DFT results

When Ir on Zn's site in wurtzite ZnO (space group P63mc) (charge +2, spin 1/2, about Cs symmetry) is calculated with DD-PBE0 on HSE06 geometries (remark: sensitive to the k-mesh), the sum of Ir atomic spin populations is 0.64 electrons, the sum of O atomic spin populations is 0.33 electrons and the sum of Zn atomic spin populations is 0.03 electrons.